| compound | space group | case | theory | remark | result |
|---|---|---|---|---|---|
| Li2Mg | Cmcm | (100) surface, 4.9 Å film | DFT (PBE) | - | DOS near E_F (about ±0.2 eV) 0.585 states/eV per atom |
| VTaC2 | R-3m, #166 | (11-20) slab, 9.2 Å thick | DFT (PBEsol) | - | DOS near E_F (about ±0.2 eV) 0.487 states/eV per atom |
| NbNiSi | F-43m, #216 | (110) slab, 9.8 Å thick | DFT-LDA | - | DOS near E_F (about ±0.2 eV) 0.428 states/eV per atom |
| CoCu | C2/m, #12 | - | DFT (PBE) | - | DOS near E_F (about ±0.2 eV) 0.831 states/eV per atom; mean magnitude of the group velocity on the Fermi surface 3.084 10⁵ m/s; spin polarization near E_F -59.78 %; largest atomic spin magnetic moment 1.653 μ_B |
| ZrTiGe2 | Amm2, #38 | (010) slab, 3.9 Å thick | DFT (PBEsol) | - | DOS near E_F (about ±0.2 eV) 1.250 states/eV per atom |
| tetragonal MoO2 | - | - | DFT (PBE) | - | DOS near E_F (about ±0.2 eV) 0.308 states/eV per atom; spin polarization near E_F 66.80 %; largest atomic spin magnetic moment 1.810 μ_B |
| Sc2SeTe2 | R-3m, #166 | - | DFT-LDA | - | DOS near E_F (about ±0.2 eV) 0.132 states/eV per atom |
| CuPt | P4/mmm | (110) surface, 9.8 Å film | DFT (PBEsol) | doubtful | DOS near E_F (about ±0.2 eV) 0.979 states/eV per atom |
| NaYBi | I4/mmm | (001) surface, 8.3 Å film | DFT (PBE) | - | DOS near E_F (about ±0.2 eV) 0.583 states/eV per atom |
| CuAl3 | Pm-3m, #221 | (111) slab, 6.8 Å thick | DFT (PBEsol) | doubtful | DOS near E_F (about ±0.2 eV) 0.415 states/eV per atom |
| TiPdSi2 | P2_1/m, #11 | - | PBE+rVV10L | - | DOS near E_F (about ±0.2 eV) 0.332 states/eV per atom |
| Cu | Fm-3m, #225 | (111) slab, 6.2 Å thick | PW91 | doubtful | DOS near E_F (about ±0.2 eV) 0.351 states/eV per atom |
| Hf2ZrC3 | P-3m1, #164 | (10-10) slab, 5.7 Å thick | DFT (PBE) | - | DOS near E_F (about ±0.2 eV) 0.668 states/eV per atom |
| rhombohedral Sb | R-3m, #166 | (11-20) slab, 13.1 Å thick | DFT (PBE) | doubtful | DOS near E_F (about ±0.2 eV) 0.233 states/eV per atom |
| Hf3ZrN4 | C2/m, #12 | (010) slab, 4.8 Å thick | DFT-LDA | - | DOS near E_F (about ±0.2 eV) 0.669 states/eV per atom |
| B2 NiMn | Pm-3m, #221 | (110) slab, 6.1 Å thick | DFT (PBEsol) | - | DOS near E_F (about ±0.2 eV) 0.818 states/eV per atom; spin polarization near E_F -9.78 %; largest atomic spin magnetic moment 3.567 μ_B |
| ZrTi2N3 | I4/mmm, #139 | (110) slab, 8.7 Å thick | DFT (PBEsol) | - | DOS near E_F (about ±0.2 eV) 0.486 states/eV per atom |
| ZrTe2 | P-3m1, #164 | 2D form, 3-layer stack | DFT-LDA | - | DOS near E_F (about ±0.2 eV) 0.340 states/eV per atom |
| SnPtS2Se2 | C2/m, #12 | - | vdW-DF2 | - | DOS near E_F (about ±0.2 eV) 0.046 states/eV per atom |
| Ni3Au2 | R-3m, #166 | (10-11) slab, 9.4 Å thick | DFT (PBEsol) | - | DOS near E_F (about ±0.2 eV) 1.392 states/eV per atom; spin polarization near E_F -68.05 %; largest atomic spin magnetic moment 0.766 μ_B |
| HfZrSe2Te2 | C2/m, #12 | - | DFT (PBE) | - | DOS near E_F (about ±0.2 eV) 0.195 states/eV per atom |
| WMoSi4 | P4/mmm, #123 | (110) slab, 4.5 Å thick | r2SCAN meta-GGA | - | DOS near E_F (about ±0.2 eV) 0.577 states/eV per atom |
| NiSi | - | slab cut parallel to the (001) plane, thickness ~14 Å, Pt replacing the outermost Ni atoms | DFT-LDA | - | DOS near E_F (about ±0.2 eV) 0.333 states/eV per atom |
| MoReSe4 | Cm, #8 | 2D form, 2-layer stack | revPBE | - | DOS near E_F (about ±0.2 eV) 0.428 states/eV per atom |